HSE06-D3(BJ)//r2SCAN+rVV10 predicts that the reaction Al(C2H5)2* + F* + C2H6(g) → Al(C2H5)3* + HF(g) at a top Al atom (originally bonded to 6 F) on 6-coordinate surface site on α-AlF₃(01-12) (1.92 nm² cell) (remark: not checked against measurements; a state may be metastable) has a reaction energy of the ligand's uptake of 3.09 eV.

RPBE//r2SCAN+rVV10 gives the reaction Zr(OiPr)2* + F* + iPrOH(g) → Zr(OiPr)3* + HF(g) at the added Zr atom (originally bonded to 6 F) on β-ZrF4(100) with one added ZrF4 unit (1.54 nm² cell) (remark: not checked against measurements; a state may be metastable) a reaction energy of the ligand's uptake of 0.57 eV.

rev-vdW-DF2//r2SCAN+rVV10 predicts that the reaction Zr(C2H5)2* + F* + C2H6(g) → Zr(C2H5)3* + HF(g) at a top Zr atom (originally bonded to 6 F) on β-ZrF₄ (-111) surface (1.80 nm² cell) (remark: not checked against measurements) has a reaction energy of the ligand's uptake of 3.00 eV.

ωB97M-V//r2SCAN+rVV10 gives the reaction Zr(hfac)2* + F* + Hhfac(g) → Zr(hfac)3* + HF(g) at a top Zr atom (originally bonded to 6 F; already out on the surface, 6.4 Å from its lattice site) on surface-fluorinated monoclinic ZrO₂(-111) (F coverage: 18.0 atoms/nm²) (in a rebuilt form of the surface, 1.33 nm² cell) (remark: not checked against measurements; crowded by its periodic images; the surface has many rebuilt forms, and lower ones may exist; the surface is metastable, as it has a lower form) a reaction energy of the ligand's uptake of 0.03 eV.

rev-vdW-DF2//r2SCAN+rVV10 gives the reaction Zn(OiPr)* + F* + iPrOH(g) → Zn(OiPr)2* + HF(g) at a top Zn atom (originally bonded to 5 F) on ZnF₂(110) (1.65 nm² cell) (remark: not checked against measurements; a state may be metastable) a reaction energy of the ligand's uptake of 0.45 eV.